With DFT (LDA), we obtain for I3MgTl (#11) a directionally averaged hole effective mass (harmonic mean) of 0.436 m₀.

Calculations on GeMg4O8Si (#156) with DFT (r2SCAN) yield a directionally averaged hole effective mass (harmonic mean) of 3.886 m₀, an ω_max(Γ) of the simulation cell of 952.6 cm-1 and an excess enthalpy over a mechanical mixture of P-3m1 Mg2SiO4 and P-3m1 Mg2GeO4 of 1.206 meV per atom.

With DFT (r2SCAN), we obtain for Al2Ca3Se6 (#146) (remark: doubtful) a directionally averaged hole effective mass (harmonic mean) of 2.704 m₀.

Calculations on Br2I3InK4 (#12) with DFT (r2SCAN) (remark: doubtful) yield a directionally averaged hole effective mass (harmonic mean) of 0.584 m₀.